Simulation summary

HSE06 run on Na2InScS4 (P-3m1) finished: Debye temperature from elastic constants = 345.9 K
GGA-PBEsol run on Ca2NiPdIn4 (Amm2) finished: Debye temperature from elastic constants = 262.1 K
GGA-PBEsol run on trigonal MgZn2P2 (P-3m1, trigonal) finished: Debye temperature from elastic constants = 410.1 K
PET-MAD-S 1.6 (machine-learned potential) run on InSnBr3 (C2/m) finished: Debye temperature from elastic constants = 100.1 K
GGA-PBEsol run on trigonal WVN (P3m1, trigonal) finished: Debye temperature from elastic constants = 469.5 K
GGA-PBEsol run on Mg4S2SeTe (R3m) finished: Debye temperature from elastic constants = 254.5 K
PET-MAD-S 1.6 (machine-learned potential) run on triclinic ordered CsSbS0.5Te1.5 (P1, triclinic) finished: Debye temperature from elastic constants = 90.36 K
GGA-PBEsol run on orthorhombic La4CS2 (Cmmm, orthorhombic) finished: Debye temperature from elastic constants = 272.5 K
SevenNet-0 (machine-learned potential) run on GaAlIn2Sb4 (Cm) finished: Debye temperature from elastic constants = 169.0 K
GGA-PBEsol run on tetragonal CuCd2GaS4 (I-4, tetragonal) finished: Debye temperature from elastic constants = 278.4 K
r²SCAN run on D022 MoNi3 finished: Debye temperature from elastic constants = 480.5 K
PBEsol+U run on ZnSiN2 (I-42d) finished: Debye temperature from elastic constants = 762.2 K
GGA-PBEsol run on rhombohedral BaZn2Al (R-3m, rhombohedral) finished: Debye temperature from elastic constants = 238.7 K
GGA-PBEsol run on rhombohedral YScIn2N4 (R-3m, rhombohedral) finished: Debye temperature from elastic constants = 530.2 K
GGA-PBEsol run on orthorhombic Sr2IrRhIn4 (Amm2, orthorhombic) finished: Debye temperature from elastic constants = 206.0 K
GGA-PBEsol run on tetragonal MgAg2HfTe4 (I-42m, tetragonal) finished: Debye temperature from elastic constants = 126.4 K
GGA-PBEsol run on tetragonal ScNbMoGa (P4mm, tetragonal) finished: Debye temperature from elastic constants = 352.5 K
GGA-PBEsol run on trigonal PtCuSb2 (P-3m1, trigonal) finished: Debye temperature from elastic constants = 222.2 K
GGA-PBEsol run on orthorhombic In2SiGeO7 (Imma, orthorhombic) finished: Debye temperature from elastic constants = 577.8 K
GGA-PBEsol run on orthorhombic TiPtNi2 (Cmcm, orthorhombic) finished: Debye temperature from elastic constants = 413.3 K
r²SCAN run on SrAl2S4 (I422) finished: Debye temperature from elastic constants = 352.7 K
GGA-PBEsol run on YGe2TaO8 (I-4m2) finished: Debye temperature from elastic constants = 531.2 K
HSE06 run on rhombohedral BaCu2In (R-3m, rhombohedral) finished: Debye temperature from elastic constants = 196.9 K
r²SCAN run on tetragonal W2IrRu (P4/mmm, tetragonal) finished: Debye temperature from elastic constants = 406.2 K